Simulation summary

rVV10 gives a monoclinic In2S2Se(100) slab [C2] (9.9 Å film) an ionization energy of 6.02 eV.
SCAN gives trigonal Al4Ga2AsPSb4 [P3m1] a calculated band gap of 0.34 eV.